Calculated properties

Q: What does HSE06 hybrid DFT give for the complex formed by a Si atom occupying a Hf lattice site and a Si atom occupying a Hf lattice site (Si$_{Hf}$–Si$_{Hf}$) in polar orthorhombic HfO$_2$ (Pca2$_1$, orthorhombic) (charge -1, spin 1/2, about C1 symmetry, nucleus: O with 2 Si at 1.69 to 1.81 Å and 1 Hf at 2.53 Å, 1.69 Å from the atom with the most spin) (remark: this charge is never the stable one; the electron may be partly the host's own)?
A: The ¹⁷O A-tensor eigenvalue of smallest magnitude is -74.0 MHz, the intermediate-magnitude principal value of the ¹⁷O hyperfine tensor is -75.4 MHz, the ¹⁷O A-tensor eigenvalue of largest magnitude is -98.6 MHz and the A$_{iso}$^core(¹⁷O) is 4.60 MHz.